First-principles data

Crystal	Case	Method	Remark	Initial-state O 1s binding-energy shift (relative to its element's mean in the defect-free film) [eV]	Initial-state O 1s binding-energy shift (relative to the same atom without the defect) [eV]
amorphous In-Zn oxide (In:Zn = 1:1)	O atom (bonded to 1 In and 2 Zn; 3.82 Å from the defect) at an O vacancy holding two H (charge +2; as one H on metal and a hydroxyl; the missing O was bonded to 3 In and 1 Zn; nearest metals Zn at 1.8 Å, In at 2.2 Å, In at 2.3 Å, In at 2.8 Å and In at 3.0 Å)	r²SCAN	not checked against measurements; a learned potential made the glass; without the cell's charged background, about 0.2 eV higher per unit of positive charge; with the core hole its sign may differ	0.12	0.15
amorphous In-Ga-Zn-O (In:Ga:Zn = 3:1:1)	O atom (bonded to 2 In and 2 Zn; to 2 In and 1 Zn without the defect; 2.68 Å from the defect) at an O vacancy (charge +2; the missing O was bonded to 2 In and 2 Zn; nearest metals Zn at 2.1 Å, In at 2.2 Å, In at 2.4 Å, Zn at 3.1 Å and In at 3.8 Å)	r²SCAN	not checked against measurements; a learned potential made the glass; without the cell's charged background, about 0.2 eV higher per unit of positive charge; with the core hole its sign may differ	0.25	0.44
amorphous Ga-Zn-O with Ga:Zn = 1:5	O atom (bonded to 1 Ga and 3 Zn; 2.83 Å from the defect) at an O vacancy holding two H (charge 0; as two H on metals; the missing O was bonded to 1 Ga and 3 Zn; nearest metals Ga at 1.6 Å, Zn at 2.1 Å, Zn at 2.2 Å, Zn at 3.0 Å and Zn at 3.5 Å)	r²SCAN	not checked against measurements; a learned potential made the glass; includes a lasting rearrangement of the glass; with the core hole its sign may differ	0.03	0.14
amorphous Ga-Zn-O with Ga:Zn = 2:1	O atom (bonded to 2 Ga and 1 Zn; 2.81 Å from the defect) at an O vacancy holding one H (charge -1; as H on metal; the missing O was bonded to 2 Ga and 1 Zn; nearest metals Ga at 1.7 Å, Zn at 2.0 Å, Ga at 2.5 Å, Zn at 3.0 Å and Ga at 3.1 Å)	r²SCAN	not checked against measurements; a learned potential made the glass; metals trap two of the electrons; without the cell's charged background, about 0.2 eV higher per unit of positive charge; with the core hole its sign may differ	-0.09	0.01
amorphous Ga-Zn-O with Ga:Zn = 1:1	O atom (bonded to 1 Ga and 2 Zn; 2.98 Å from the defect) at interstitial H (charge -1; as H on metal; nearest metals Zn at 1.7 Å, Zn at 1.7 Å, Zn at 2.8 Å, Zn at 3.1 Å and Ga at 3.2 Å)	r²SCAN	not checked against measurements; a learned potential made the glass; usually not the lowest form at this charge; without the cell's charged background, about 0.2 eV higher per unit of positive charge; with the core hole its sign may differ	-0.28	-0.07
amorphous In-Ga-Zn-O (In:Ga:Zn = 2:1:3)	O atom (bonded to 1 In and 3 Zn; 2.95 Å from the defect) at interstitial H (charge -1; as H on metal; nearest metals Zn at 1.7 Å, Zn at 1.7 Å, Zn at 2.5 Å, Zn at 2.7 Å and In at 3.0 Å)	r²SCAN	not checked against measurements; a learned potential made the glass; usually not the lowest form at this charge; includes a lasting rearrangement of the glass; without the cell's charged background, about 0.2 eV higher per unit of positive charge; with the core hole its sign may differ	0.75	0.28
melt-quenched amorphous InGaZnO4 (quench rate 270 K/ps)	O atom (bonded to 3 In and 1 Zn; 3.23 Å from the defect) at an O vacancy with one H 2.3 Å away (charge -1; as H on metal; the missing O was bonded to 2 In and 2 Zn; the metals nearest to the vacant site are Zn at 1.6 Å, In at 1.8 Å, Zn at 1.9 Å, In at 2.3 Å and Ga at 3.4 Å)	r²SCAN	not checked against measurements; a learned potential made the glass; it may ionize in a larger cell; metals trap two of the electrons, and in HSE06 such forms are almost never as stable as charge +1; without the cell's charged background, about 0.2 eV higher per unit of positive charge; with the core hole its sign may differ	-0.07	-0.24
amorphous In-Ga-O with In:Ga = 1:1	O atom (bonded to 1 In and 2 Ga; 3.40 Å from the defect) at interstitial H (charge +1; as a hydroxyl; nearest metals In at 2.5 Å, In at 2.6 Å, In at 2.7 Å, Ga at 2.8 Å and Ga at 2.8 Å)	r²SCAN	not checked against measurements; a learned potential made the glass; includes a lasting rearrangement of the glass; without the cell's charged background, about 0.2 eV higher per unit of positive charge; with the core hole its sign may differ	0.41	-0.03
amorphous In-Ga-Zn-O (In:Ga:Zn = 2:3:1)	O atom (bonded to 3 In and 1 Ga; to 2 In and 1 Ga without the defect; 3.88 Å from the defect) at an O vacancy (charge +2; the missing O was bonded to 2 In, 1 Ga and 1 Zn; nearest metals In at 2.1 Å, Ga at 2.2 Å, In at 2.3 Å, Zn at 2.6 Å and In at 3.2 Å)	r²SCAN	not checked against measurements; a learned potential made the glass; without the cell's charged background, about 0.2 eV higher per unit of positive charge; with the core hole its sign may differ	0.37	0.22
amorphous In-Ga-Zn-O (In:Ga:Zn = 10:1:1)	O atom (bonded to 4 In; 3.64 Å from the defect) at an O vacancy holding two H (charge +2; as one H on metal and a hydroxyl; the missing O was bonded to 2 In and 1 Ga; nearest metals Ga at 1.8 Å, In at 2.0 Å, In at 2.3 Å, In at 3.2 Å and In at 3.5 Å)	r²SCAN	not checked against measurements; a learned potential made the glass; without the cell's charged background, about 0.2 eV higher per unit of positive charge; with the core hole its sign may differ	-0.19	0.00
amorphous In-Ga-Zn-O (In:Ga:Zn = 4:1:1)	O atom (bonded to 3 In and 1 Zn; 3.01 Å from the defect) at an O vacancy (charge 0; the missing O was bonded to 3 In; nearest metals In at 1.5 Å, In at 2.3 Å, In at 2.8 Å, In at 3.8 Å and In at 3.9 Å)	r²SCAN	not checked against measurements; a learned potential made the glass; includes a lasting rearrangement of the glass; with the core hole its sign may differ	-0.44	0.03
amorphous In-Zn-O with In:Zn = 2:1	O atom (bonded to 2 In and 2 Zn; 3.86 Å from the defect) at an O vacancy with one H 3.8 Å away (charge -1; as H on metal; the missing O was bonded to 3 In and 1 Zn; the metals nearest to the vacant site are Zn at 1.8 Å, In at 1.8 Å, In at 2.2 Å, Zn at 2.9 Å and In at 3.2 Å)	r²SCAN	not checked against measurements; a learned potential made the glass; it may ionize in a larger cell; metals trap two of the electrons, and in HSE06 such forms are almost never as stable as charge +1; without the cell's charged background, about 0.2 eV higher per unit of positive charge; with the core hole its sign may differ	0.01	0.06
amorphous In-Ga-O with In:Ga = 2:1	O atom (bonded to 3 In and 1 Ga; 3.94 Å from the defect) at an O vacancy with one H 2.6 Å away (charge -1; as H on metal; the missing O was bonded to 2 In and 1 Ga; the metals nearest to the vacant site are In at 1.4 Å, In at 1.9 Å, Ga at 2.2 Å, In at 3.4 Å and In at 3.4 Å)	r²SCAN	not checked against measurements; a learned potential made the glass; metals trap two of the electrons, and in HSE06 such forms are almost never as stable as charge +1; without the cell's charged background, about 0.2 eV higher per unit of positive charge; with the core hole its sign may differ	0.41	-0.04
amorphous In-Zn-O with In:Zn = 1:3	O atom (bonded to 1 In and 3 Zn; 3.35 Å from the defect) (the lower in shift of 2 such) at an O vacancy holding one H (charge -1; as H on metal; the missing O was bonded to 1 In and 3 Zn; nearest metals Zn at 1.5 Å, Zn at 1.9 Å, In at 2.2 Å, Zn at 2.7 Å and Zn at 2.9 Å)	r²SCAN	not checked against measurements; a learned potential made the glass; it may ionize in a larger cell; metals trap two of the electrons, and in HSE06 such forms are almost never as stable as charge +1; without the cell's charged background, about 0.2 eV higher per unit of positive charge; with the core hole its sign may differ	-0.38	-0.11
amorphous Ga-Zn-O with Ga:Zn = 1:2	O atom (bonded to 3 Zn; 3.36 Å from the defect) at an O vacancy (charge +2; the missing O was bonded to 1 Ga and 3 Zn; nearest metals Ga at 2.1 Å, Zn at 2.4 Å, Zn at 2.4 Å, Zn at 2.6 Å and Zn at 3.3 Å)	r²SCAN	not checked against measurements; a learned potential made the glass; includes a lasting rearrangement of the glass; without the cell's charged background, about 0.2 eV higher per unit of positive charge; with the core hole its sign may differ	-0.23	0.03
amorphous In-Ga-O with In:Ga = 1:5	O atom (bonded to 1 In and 2 Ga; to 2 In and 2 Ga without the defect; 2.70 Å from the defect) at interstitial H (charge -1; as H on metal; nearest metals In at 1.8 Å, In at 2.0 Å, Ga at 2.8 Å, Ga at 2.8 Å and In at 3.2 Å)	r²SCAN	not checked against measurements; a learned potential made the glass; usually not the lowest form at this charge; includes a lasting rearrangement of the glass; without the cell's charged background, about 0.2 eV higher per unit of positive charge; with the core hole its sign may differ	-0.53	-0.25